DFT results

r²SCAN run on diamond cubic silicon, substitutional Ge atom complexed with a substitutional N atom, defect charge of +1 (remark: such values missed their lab check; one k-point can split like atoms by about 0.3 eV; the frozen core may make Si's shifts 10 to 20% too large) finished: Si 2p binding-energy shift from the defect-free crystal in the initial-state approximation (average of 3 atoms 2.6 Å from the defect center) = 1.38 eV, Si 2p binding-energy shift from the defect-free crystal in the initial-state approximation (average of 3 atoms 3.1 Å from the defect center) = 0.45 eV, Si 2p binding-energy shift from the defect-free crystal in the initial-state approximation (average of 5 atoms 3.9 Å from the defect center) = 0.38 eV, Si 2p binding-energy shift from the defect-free crystal in the initial-state approximation (average of 2 atoms 4.6 Å from the defect center) = 0.30 eV, Si 2p E_B(defective) − E_B(pristine) in the initial-state picture for an atom 4.7 Å from the defect centre = 0.30 eV